Computed values

compound, case, theory, remark, isotropic ¹H HFCC [MHz], weakest principal hyperfine coupling to the hydrogen-1 nucleus [MHz], ¹H hyperfine coupling tensor principal component (intermediate in magnitude) [MHz], principal value of A(¹H) with the largest magnitude [MHz]
amorphous Ga2O3, "H atom (neighbours Ga at 1.56 Å (which has 3 O), Ga at 2.17 Å (5 O); nearest O at 2.47 and 2.60 Å) at an O vacancy holding one H (charge 0; as H on metal; the missing O was bonded to 4 Ga; nearest metals Ga at 1.7 Å, Ga at 2.2 Å, Ga at 2.2 Å, Ga at 2.3 Å and Ga at 3.4 Å)", HSE06 on r2SCAN geometries, not checked against measurements; a learned potential made the glass; this form is never the stable one in HSE06, 34.6, 27.5, 28.4, 48.0